DFT results

r2SCAN+rVV10 gives Pb₂AsTe₄ (#12) an atomic volume of 33 Å3/atom.